Within r2SCAN+rVV10, the (001) face of Mo3Sb5Te2 (I4/mmm, No. 139) is found to have a surface energy of 1.4 J m-2. Within r2SCAN+rVV10, the (10-2) face of SmHgW2O8 (P-1, No. 2) is found to have a surface energy of 0.6 J m-2. Within DFT (r2SCAN), the (301) face of bismuth silicon oxide (I23, No. 197) is found to have a surface energy of 0.6 J m-2. Within DFT (r2SCAN), the (110) surface of SmNi2B2C (I4/mmm) (no spin) is found to have a surface energy of 1.8 J m-2. The (110) surface of BaIrSi3 (I4mm) was studied in DFT (r2SCAN), where its surface energy equals 0.9 J m-2. Within DFT (r2SCAN), the (011) face of Be2GeO4 (Pnma, No. 62) is found to have a surface energy of 1.0 J m-2. The (201) face of Pb2SnGeTe4 (Cm, No. 8) was studied in r2SCAN+rVV10, where its surface energy equals 0.4 J m-2. The (021) face of zinc fluoride (Pbcn, No. 60) was studied in DFT (r2SCAN), where its surface energy equals 0.7 J m-2. Within r2SCAN+rVV10, the (131) face of CsCu2Br3 (Cmcm, No. 63) is found to have a surface energy of 0.2 J m-2. Within r2SCAN+rVV10, the (310) face of Ga4Sb3As (P-43m, No. 215) is found to have a surface energy of 0.8 J m-2. The (10-10) surface of Y3CuSnS7 (P63) was studied in DFT (r2SCAN), where its surface energy equals 0.6 J m-2. Within r2SCAN+rVV10, the (100) surface of Nb3Ag (Pm-3n) is found to have a surface energy of 2.5 J m-2.